Relaxed structures from a DFT study of RhCl2 adsorbed on Al/Rh-terminated RhAl(110) precovered with 7.9 CH per nm²

They can include metastable forms and reference structures, such as a clean host or a free molecule. Learned potentials proposed many of the starting structures, and made any amorphous part.

A slab (Al32C8Cl2H8Rh33), relaxed in rev-vdW-DF2 with the first 32 atoms held:
83
Lattice="10.3569 0 0 -3.4523 9.7646 0 0 0 22.5" pbc="T T F"
Rh 0.863 1.221 6
Al 3.452 1.221 6
Rh 6.042 1.221 6
Al 8.631 1.221 6
Al 0 3.662 6
Rh 2.589 3.662 6
Al 5.178 3.662 6
Rh 7.768 3.662 6
Rh -0.863 6.103 6
Al 1.726 6.103 6
Rh 4.315 6.103 6
Al 6.905 6.103 6
Al -1.726 8.544 6
Rh 0.863 8.544 6
Al 3.452 8.544 6
Rh 6.042 8.544 6
Al 0 0 8.114
Rh 2.589 0 8.114
Al 5.178 0 8.114
Rh 7.768 0 8.114
Rh -0.863 2.441 8.114
Al 1.726 2.441 8.114
Rh 4.315 2.441 8.114
Al 6.905 2.441 8.114
Al -1.726 4.882 8.114
Rh 0.863 4.882 8.114
Al 3.452 4.882 8.114
Rh 6.042 4.882 8.114
Rh -2.589 7.324 8.114
Al 0 7.324 8.114
Rh 2.589 7.324 8.114
Al 5.179 7.324 8.114
Rh 0.837 1.244 10.182
Al 3.414 1.228 10.232
Al 8.602 1.234 10.214
Al -0.01 3.634 10.23
Rh 2.577 3.698 10.165
Al 5.136 3.682 10.239
Al 1.738 6.129 10.248
Rh 4.305 6.102 10.155
Al 6.891 6.142 10.225
Al -1.714 8.527 10.181
Rh 6.012 8.549 10.184
Al 3.465 8.557 10.232
Rh 5.998 1.244 10.275
Rh 7.735 3.696 10.307
Rh -0.847 6.08 10.264
Rh 0.871 8.548 10.254
Al 10.322 0.04 12.199
Rh 2.415 0.039 12.317
Rh 0.841 4.663 12.304
Rh 2.742 7.383 12.263
Rh 7.751 0.149 12.357
Rh 3.944 2.515 12.374
Al 6.744 2.523 12.359
Al 3.304 4.921 12.384
Al 8.549 4.979 12.414
Rh 5.821 5.202 12.376
Rh 7.664 7.481 12.35
Rh 9.38 2.437 12.507
Al 0.261 7.149 12.47
Al 1.769 9.695 12.49
C 4.254 6.344 13.427
C 5.46 3.446 13.468
C 2.36 3.561 13.526
Al 5.484 7.841 13.549
C -1.077 8.105 13.517
C 3.865 0.853 13.581
Al 1.415 1.873 13.65
C 7.245 5.928 13.621
C -0.544 4.104 13.664
C 8.066 1.534 13.843
Rh 9.551 0.493 14.446
H 3.994 5.999 14.448
H 5.266 3.585 14.542
H 2.619 3.931 14.537
H 7.459 1.993 14.649
H -1.209 8.207 14.604
H 3.776 0.911 14.676
H -0.397 4.029 14.75
H 7.211 5.926 14.719
Cl 1.006 1.36 15.847
Cl 5.684 8.298 15.809

A slab (Al32C8Cl2H8Rh33), relaxed in rev-vdW-DF2 with the first 32 atoms held:
83
Lattice="10.3569 0 0 -3.4523 9.7646 0 0 0 22.5" pbc="T T F"
Rh 0.863 1.221 6
Al 3.452 1.221 6
Rh 6.042 1.221 6
Al 8.631 1.221 6
Al 0 3.662 6
Rh 2.589 3.662 6
Al 5.178 3.662 6
Rh 7.768 3.662 6
Rh -0.863 6.103 6
Al 1.726 6.103 6
Rh 4.315 6.103 6
Al 6.905 6.103 6
Al -1.726 8.544 6
Rh 0.863 8.544 6
Al 3.452 8.544 6
Rh 6.042 8.544 6
Al 0 0 8.114
Rh 2.589 0 8.114
Al 5.178 0 8.114
Rh 7.768 0 8.114
Rh -0.863 2.441 8.114
Al 1.726 2.441 8.114
Rh 4.315 2.441 8.114
Al 6.905 2.441 8.114
Al -1.726 4.882 8.114
Rh 0.863 4.882 8.114
Al 3.452 4.882 8.114
Rh 6.042 4.882 8.114
Rh -2.589 7.324 8.114
Al 0 7.324 8.114
Rh 2.589 7.324 8.114
Al 5.179 7.324 8.114
Rh 2.596 3.679 10.148
Rh 4.302 6.091 10.148
Rh 0.837 1.233 10.207
Al 3.402 1.223 10.223
Al 8.606 1.238 10.214
Al 0.01 3.637 10.227
Al 5.148 3.683 10.202
Al 1.734 6.098 10.211
Al 6.886 6.149 10.223
Al -1.701 8.526 10.194
Al 3.479 8.543 10.227
Rh 6.021 8.565 10.207
Rh 6.007 1.221 10.283
Rh 7.756 3.694 10.283
Rh -0.845 6.081 10.269
Rh 0.889 8.534 10.269
Al 10.323 0.024 12.251
Rh 4.077 2.454 12.297
Al 6.639 2.629 12.344
Rh 0.931 4.672 12.279
Rh 5.95 5.103 12.297
Rh 2.81 7.329 12.279
Rh 2.44 0.049 12.365
Al 5.094 0.01 12.415
Al 3.439 4.891 12.357
Al 8.594 4.958 12.416
Rh 7.672 7.448 12.366
Rh 7.734 0.09 12.472
Rh 9.397 2.442 12.472
Al 0.282 7.124 12.46
C 2.46 3.535 13.457
C 4.392 6.267 13.457
C -1.048 8.065 13.519
C 3.788 0.918 13.633
Al 1.395 1.93 13.635
C -0.471 4.103 13.63
C 7.302 5.887 13.633
Al 5.549 7.805 13.636
C 2.878 8.841 13.63
C 8.038 1.639 13.784
Rh 9.519 0.592 14.477
H 2.74 3.921 14.458
H 4.121 5.873 14.458
H 7.416 2.078 14.595
H -1.205 8.177 14.601
H 3.75 0.992 14.729
H -0.316 4.011 14.714
H 7.219 5.898 14.729
H 3.016 8.726 14.714
Cl 0.95 1.512 15.855
Cl 5.788 8.367 15.857

A slab (Al32C8H8Rh32), relaxed in rev-vdW-DF2 with the first 32 atoms held:
80
Lattice="10.3569 0 0 -3.4523 9.7646 0 0 0 22.5" pbc="T T F"
Rh 0.863 1.221 6
Al 3.452 1.221 6
Rh 6.042 1.221 6
Al 8.631 1.221 6
Al 0 3.662 6
Rh 2.589 3.662 6
Al 5.178 3.662 6
Rh 7.768 3.662 6
Rh -0.863 6.103 6
Al 1.726 6.103 6
Rh 4.315 6.103 6
Al 6.905 6.103 6
Al -1.726 8.544 6
Rh 0.863 8.544 6
Al 3.452 8.544 6
Rh 6.042 8.544 6
Al 0 0 8.114
Rh 2.589 0 8.114
Al 5.178 0 8.114
Rh 7.768 0 8.114
Rh -0.863 2.441 8.114
Al 1.726 2.441 8.114
Rh 4.315 2.441 8.114
Al 6.905 2.441 8.114
Al -1.726 4.882 8.114
Rh 0.863 4.882 8.114
Al 3.452 4.882 8.114
Rh 6.042 4.882 8.114
Rh -2.589 7.324 8.114
Al 0 7.324 8.114
Rh 2.589 7.324 8.114
Al 5.179 7.324 8.114
Rh 0.837 1.244 10.218
Al 3.429 1.218 10.236
Al 8.608 1.241 10.174
Al 0.002 3.656 10.198
Rh 2.592 3.684 10.185
Al 5.145 3.669 10.232
Al 1.751 6.117 10.242
Rh 4.328 6.089 10.167
Al 6.902 6.129 10.216
Al -1.716 8.535 10.186
Al 3.445 8.533 10.199
Rh 6.02 8.541 10.204
Rh 5.994 1.244 10.265
Rh 7.726 3.693 10.292
Rh -0.844 6.083 10.268
Rh 0.868 8.541 10.262
Rh 2.717 7.364 12.25
Rh 2.416 0.006 12.326
Rh 7.804 0.141 12.256
Rh 0.846 4.681 12.298
Al 10.299 0.04 12.401
Rh 9.42 2.406 12.406
Rh 4.029 2.489 12.405
Al 6.75 2.524 12.389
Al 3.329 4.917 12.446
Al 8.573 4.949 12.389
Rh 5.877 5.141 12.398
Rh 7.704 7.467 12.358
Al 0.252 7.155 12.493
Al 1.812 9.668 12.498
Al 5.299 7.717 12.704
Al 1.439 2.131 12.864
C 5.475 3.439 13.534
C 4.285 6.299 13.472
C 3.915 0.792 13.574
C 2.43 3.576 13.577
C -0.538 4.061 13.645
C 7.311 5.896 13.619
C -1.065 8.105 13.556
C 8.053 1.553 13.653
H 5.297 3.572 14.609
H 2.572 3.791 14.646
H 4.179 6.168 14.559
H -1.188 8.203 14.641
H 3.729 0.893 14.651
H 8.034 1.545 14.748
H -0.392 3.991 14.729
H 7.237 5.931 14.713
